Computed values

Crystal  Space group  Functional  D(E) averaged from about 0.4 eV below to about 0.4 eV above EF [states/eV per atom]  Highest zone-center phonon frequency of the computed cell [cm⁻¹]
Sc3SiTeSe  Imm2  HSE06  0.303  360.9